Within LDA, FeSrO2 (#123) (FM state) is found to have a magnetization M of 0.62 μB per atom.
Within GGA-PBEsol, Ti2NbHfO8 (#35) is found to have a magnetization M of 0.07 μB per atom.
chromium sesquioxide (#167) ((10-10) in-plane biaxial strain of +2%, no out-of-plane cell relaxation) was studied in r²SCAN, where its magnetization M equals 0.00 μB per atom.
Within r²SCAN, MnSbO3 (#15) (magnetic moments reversed on every other (100) plane) is found to have a magnetization M of 0.00 μB per atom.
Within GGA-PBE, WVS4 (#187) is found to have a magnetization M of 0.13 μB per atom.
Within PBE+U, LaBMnO5 (#144) is found to have a magnetization M of 0.38 μB per atom.
Within r²SCAN, Ni2Mn3O7 (#63) is found to have a magnetization M of 1.31 μB per atom.
Within r²SCAN, Ba2SrVO5 (I4/mcm) is found to have a magnetization M of 0.00 μB per atom.